compound  case  functional  remark  apparent activation energy relative to the separated reactants [eV]  activation barrier relative to the adsorbed state [eV]  TS energy on the inhibited surface relative to that on the uninhibited surface, each at its best site [eV]
a-SiO2 (4.1 OH/nm²)  reaction O-H* + CoCp(CO)2 → O-Co(CO)2* + CpH (CoCp(CO)2 = dicarbonyl(cyclopentadienyl)cobalt) at a full inhibitor layer of acetic acid (bound by AcOH + OH* → C2H3O2* + H2O; 3.4 per nm²), 1.45 nm² cell  ωB97M-V//r2SCAN+rVV10  not checked against measurements; from a constrained structure, not a true saddle; one patch of a glass that a learned potential made; the slab has a lower form  2.43  3.15  1.38
a-HfO2 (6.7 OH/nm²)  reaction O-H* + HfCl4 → O-HfCl3* + HCl at a full inhibitor layer of butanoic acid (bound by nPrCOOH + OH* → C4H7O2* + H2O; 5.0 per nm²), 1.19 nm² cell  r2SCAN+rVV10  not checked against measurements; a lower path may exist; from a constrained structure, not a true saddle; one patch of a glass that a learned potential made  2.56  3.02  4.20